Computed values

When the recoil ejection of H from the surface of clean Si(100)-p(2×2) buckled-dimer surface after addition of 1.7 HCl per nm² (H knocked outward at 0° to the surface normal, starting 0.51 Å below the highest atom, 1 H-Si bond to the substrate, 1.18 nm² supercell at 0 K) is calculated with r2SCAN, the hydrogen–silicon bond length to the surface before the kick is 1.49 Å and the net Bader charge of the kicked hydrogen atom prior to recoil is -0.60 e.